Computed values

## Bi4CoAl7O18 [P2, #3]
PBE+U results
net magnetic moment μ: 0.0 μB/atom

## Mn3PtCu2Al6 [P2/m], at 4.5 GPa
GGA-PBE results
density of states within about 0.4 eV of the Fermi energy: 0.445 states/eV per atom
spin polarisation of the electronic states near the Fermi level: -20.93 %
maximum site-projected spin moment: 2.102 μB

## NiW [P4/mmm], on the lattice of NiFe
PET-OMat-S (machine-learned potential) results
C44: 275.8 GPa

## PdAu2In3 [Cmmm, #65], -3% (100) biaxial strain
GGA-PBE results
calculated bandgap: 0.0 eV

## Pd5Hg [P3m1, #156], +1% (11-20) biaxial strain
SevenNet-0 (machine-learned potential) results
elastic strain energy: 1.404 meV per atom
avg. in-plane stress (+ = tension): 1.380 GPa

## Hf2TiTe6 [P-3m1]
vdW-DF-cx results
density of states within about 0.2 eV of the Fermi energy: 0.373 states/eV per atom

## W2Si3C5 [I-4m2, #119], -2% (001) biaxial strain
r²SCAN results
avg. in-plane stress (+ = tension): -8.012 GPa

## Nb
GGA-PBE results
B0: 168 GPa
measured: bulk modulus = 169 GPa (bcc)

## InBP2 [P-4m2, #115]
PBEsol+D3(BJ) results
average volume per atom: 17 Å^3/atom

## Sr2PbSnO6 [P4/mmm, #123]
GGA-PBEsol results
remark: doubtful
density of states within about 0.2 eV of the Fermi energy: 0.026 states/eV per atom

## Mg2PI [R3m, #160]
PBE+D3(BJ) results
lowest zone-center optical phonon frequency (negative if imaginary): 49.25 cm^-1

## BiSbSe2Te, two-dimensional crystal, +2% in-plane biaxial strain
MACE-MPA-0 (machine-learned potential) results
elastic strain energy: 5.537 meV per atom
average in-plane stress σ2D (+ tensile, − compressive): 1.382 N/m

## Pb2TlNbO6 [Amm2, #38]
GGA-PBEsol results
remark: doubtful
reciprocal of the direction-averaged inverse hole effective mass: 1.040 m_e

## NaMnH3 [Pm-3m, #221], +0.75% (111) biaxial strain
GGA-PBE results
remark: not the ground state
net magnetic moment μ: 0.0 μB/atom

## WHfSSe3 [P3m1, #156]
MACE-MPA-0 (machine-learned potential) results
remark: doubtful: it includes the strain energy of another functional's geometry
E_f: -0.8 eV atom⁻¹

## MoCrC2S2 [P2/m]
PET-OMat-S (machine-learned potential) results
lowest zone-center optical phonon frequency (negative if imaginary): -342.0 cm^-1

## AgCu3O2 [Cmce, #64], -2% (001) biaxial strain
GGA-PBE results
calculated bandgap: 0.5 eV

## In3AlGa2P3As3 [P31c, #159]
r²SCAN results
E_f: -0.4 eV atom⁻¹

## ordered Cd0.25Zn0.75S [P3m1, #156], -1.2% uniaxial strain parallel to [1-100]
PET-OMat-S (machine-learned potential) results
average volume per atom: 22 Å^3/atom

## Hf2Ta2NbC5 [R-3m, #166]
GGA-PBEsol results
E_f: -0.8 eV atom⁻¹

## YLuAl2O6 [P-3m1, #164]
GGA-PBE results
E_f: -3.2 eV atom⁻¹

## Zr2TiSnS8 [C2/c, #15]
PET-OMat-S+D3(BJ) (machine-learned potential) results
E_f: -1.3 eV atom⁻¹

## ordered Sn0.25Si0.75 [R-3m, #166]
HSE results
calculated bandgap: 0.4 eV

## Sc3Y2N5 [I4/mmm, #139]
PET-OMAD-S (machine-learned potential) results
average volume per atom: 12 Å^3/atom

## CoFe2Ni [P3m1, #156], fixed CoPd2Ni cell
LDA results
net magnetic moment μ: 1.9 μB/atom

## DyNbO4 [I4_1/amd, #141]
HSE results
maximum site-projected spin moment: 4.911 μB

## Ga3AlP2As2 [P3m1]
GGA-PBEsol results
calculated bandgap: 1.0 eV

## In4Ga2P3Sb3 [Cm, #8], +0.8% (001) biaxial strain
GGA-PBEsol results
a: 14.19 Å
length of lattice vector b: 4.312 Å
c-axis length: 12.08 Å
ρ: 5.238 g/cm^3
average nearest-neighbour interatomic distance: 2.538 Å
distance from gallium to the closest atom in its first coordination shell: 2.397 Å

## SrPbTi2O6 [I-42m], +1% biaxial strain in the (001) plane, other dimensions held
GGA-PBE results
remark: doubtful
CBM effective mass: 0.62 m_e

## HfTi2GeO8 [Imm2, #44]
GGA-PBE results
ρ: 5.953 g/cm^3
average nearest-neighbour interatomic distance: 1.950 Å
a: 6.567 Å
length of lattice vector b: 6.642 Å
c-axis length: 6.074 Å
mean distance between the titanium site and the 6 closest atoms: 1.989 Å

## Hg2Bi [Fd-3m, #227]
GGA-PBEsol results
calculated bandgap: 0.0 eV

## RhCu3 [Cmmm, #65], +1.5% (001) biaxial strain
GGA-PBEsol results
longest Rh bond length in the first coordination shell: 2.643 Å
relative change in the (001) interplanar spacing: -1.322 %